DFT results

Task: estimate the HSE06+D3(BJ) result for beta-O.
Answer: maximum site-projected spin moment 0.832 μB

Q: What does PBEsol give for tetragonal MnNa2SiSe4 (P-4) (-0.5% biaxial strain in the (100) plane)?
A: The maximum site-projected spin moment is 4.029 μB, the energy difference ΔE with respect to the unstrained lattice is 0.256 meV/atom and the mean in-plane stress (negative in compression) is -0.214 GPa.

Q: What does TASK give for Cu2CdSnO4 (C2)?
A: The maximum site-projected spin moment is 0.587 μB.

Q: What does HSE06 give for monoclinic C8H32B6CrO2 (P21/c) (remark: not the ground state; doubtful: the run may have ended in a false, metastable or unconverged electronic or spin state)?
A: The maximum site-projected spin moment is 1.619 μB.